Simulation summary

According to r²SCAN, F on the O site in Sc3ZnO (P6_3/m, no. 176) (1 in 6) has a unit cell dimension a of 6.182 Å, a c-axis length of 5.078 Å, an average distance from the dopant site to its 6 nearest neighbors of 2.315 Å and a ΔV/V (per-atom volumes) of 0.489 %.